Calculated properties

ReW3S4Se4 [R3m] by PBE+D3(BJ) -> ΔE_mix vs. R3m WSSe and R3m ReSSe 5.018 meV atom⁻¹
Re3WS4Se4 [R3m] by MACE-MPA-0 (machine-learned potential) (remark: doubtful: it includes the strain energy of another functional's geometry) -> ΔE_mix vs. R3m WSSe and R3m ReSSe -61.06 meV atom⁻¹